First-principles data

crystal; space group; functional; result
InCoTi; P-62m; r²SCAN; "unscreened Drude plasma frequency ħω_p 1.78 eV; lowest principal unscreened plasma frequency 1.39 eV; ħω of the lowest plasmon 13.66 eV; solar absorptance αs (opaque) 43 %; fraction of daylight transmitted by a 10-nm-thick film 15 %; energy width ΔE of the hyperbolic window 0.00 eV"
Cu2(SeO3)2·H2O; P21/c; r2SCAN+U; "E above hull 0.0 meV per atom; density 4.29 g/cm3"
Zr2PdZn3; Fmmm; r²SCAN; "avg. Bader vol. (Zr) 15.2 Å3; avg. Bader vol. (Pd) 20.8 Å3; avg. Bader vol. (Zn) 16.3 Å3"
HfNbGa6; P4/mmm; r²SCAN; "avg. Bader vol. (Hf) 14.6 Å3; avg. Bader vol. (Nb) 16.0 Å3; avg. Bader vol. (Ga) 16.5 Å3"